First-principles data

| formula | system | method | remark | result |
|---|---|---|---|---|
| SiO2 on Si0.75Ge0.25(001) strained to the silicon lattice | Si dangling bond (backed by two Si and one Ge, a centre of the Pb family) near the interface, 0.9 Å into the Si0.75Ge0.25 from interface 1, total charge 0, reaction: Si-H + H′2 → Si-H′ + HH′ | r²SCAN + transition-state theory with a kT/h prefactor | one path at one site in one model; the same calculation in HSE06 missed its lab check | log10 of the ZPE-corrected forward rate constant in s⁻¹ at 125 °C -18.3; log10 of the ZPE-corrected forward rate constant in s⁻¹ at 400 °C -5.3; log10(k_rev/s⁻¹) with zero-point energy correction at 125 °C -16.9; log10(k_rev/s⁻¹) with zero-point energy correction at 400 °C -4.5 |
| SiO2/Si(001) | Si dangling bond (backed by three Si, a model of the Pb1 centre) near the interface, 0.6 Å into the Si from interface 2, total charge 0, reaction: Si• + H2 → Si-H + H | HSE06 + transition-state theory with a kT/h prefactor | one path at one site in one model; this method missed its lab check | log10 of the ZPE-corrected forward rate constant in s⁻¹ at 125 °C 1.4; log10 of the ZPE-corrected forward rate constant in s⁻¹ at 400 °C 6.3 |
| oxygen vacancy near the a-SiO2/a-InGaZnO4 interface | 1.2 Å into the amorphous InGaZnO4 from interface 2, total charge +1, reaction: H in the O vacancy → the vacancy + H on a nearby anion | HSE06 + transition-state theory with a kT/h prefactor | one path at one site in one model; not checked against measurements | log10 of the ZPE-corrected forward rate constant in s⁻¹ at 125 °C 1.6; log10 of the ZPE-corrected forward rate constant in s⁻¹ at 400 °C 6.4 |
| an N vacancy near the interface of Si3N4 on the polar faces of Al0.25Ga0.75N | 3.9 Å into the Al0.25Ga0.75N from interface 1, the metal face, (0001), of Al0.25Ga0.75N against Si3N4, total charge +2, reaction: H in the N vacancy → the vacancy + H on a nearby anion | r²SCAN + transition-state theory with a kT/h prefactor | one path at one site in one model; not checked against measurements | log10 of the ZPE-corrected forward rate constant in s⁻¹ at 125 °C -14.7; log10 of the ZPE-corrected forward rate constant in s⁻¹ at 400 °C -3.2 |
| host In-O bond close to the interface of an amorphous Al2O3 film on amorphous InGaZn4O7 | 2.0 Å into the amorphous InGaZn4O7 from interface 2, total charge 0, reaction: In-O + H2O → In-OH + H-O | RPBE + transition-state theory with a kT/h prefactor | one path at one site in one model; more than one step, with one saddle converged; not checked against measurements | log10 of the ZPE-corrected forward rate constant in s⁻¹ at 125 °C 0.5; log10 of the ZPE-corrected forward rate constant in s⁻¹ at 400 °C 5.8; log10(k_rev/s⁻¹) with zero-point energy correction at 125 °C 6.3; log10(k_rev/s⁻¹) with zero-point energy correction at 400 °C 9.2 |
| Si DB with Si_2O backbonding near the interface of HfO2/SiO2/Si(001) | 0.6 Å into the Si from interface 1, the upper (001) face of Si against SiO2, total charge 0, reaction: Si• + HCl → Si-Cl + H | r²SCAN+rVV10 + transition-state theory with a kT/h prefactor | one path at one site in one model; the released atom ends up bonded, not free; not checked against measurements | log10 of the ZPE-corrected forward rate constant in s⁻¹ at 125 °C 9.3; log10 of the ZPE-corrected forward rate constant in s⁻¹ at 400 °C 11.0 |
| non-defect Si–Si bond near the interface of Si(001) covered by Si4O5N2 | 0.1 Å into the amorphous Si4O5N2 from interface 2, total charge 0, reaction: Si-Si + H2 → Si-H + H-Si | HSE06 + transition-state theory with a kT/h prefactor | one path at one site in one model; more than one step, with one saddle converged; not checked against measurements | log10 of the ZPE-corrected forward rate constant in s⁻¹ at 125 °C -13.3; log10 of the ZPE-corrected forward rate constant in s⁻¹ at 400 °C -2.3; log10(k_rev/s⁻¹) with zero-point energy correction at 125 °C 1.7; log10(k_rev/s⁻¹) with zero-point energy correction at 400 °C 6.5 |
| host Zn-O bond close to the interface of an amorphous HfO2 film on amorphous InGaZn4O7 | 1.9 Å into the amorphous InGaZn4O7 from interface 2, total charge 0, reaction: among the atoms of Zn-O + HF, a step that breaks Zn-O, Zn-F, O-Hf, Hf-O and O-H and forms Zn-F, O-Hf, O-H and Hf-O | HSE06 + transition-state theory with a kT/h prefactor | one path at one site in one model; a more direct path may be much lower; may include a change elsewhere in the stack; not checked against measurements | log10 of the ZPE-corrected forward rate constant in s⁻¹ at 125 °C -2.2; log10 of the ZPE-corrected forward rate constant in s⁻¹ at 400 °C 4.2; log10(k_rev/s⁻¹) with zero-point energy correction at 125 °C 2.7; log10(k_rev/s⁻¹) with zero-point energy correction at 400 °C 7.1 |